Computed values

scalar-relativistic PBE0 gives the bromine–barium neutral-atom pair in isolation (lowest state found, referenced to the free atoms) (remark: not checked against measurements) an interaction energy at a separation of 2.2 Å of -1.109 eV and an interaction energy at a separation of 2.4 Å of -3.158 eV.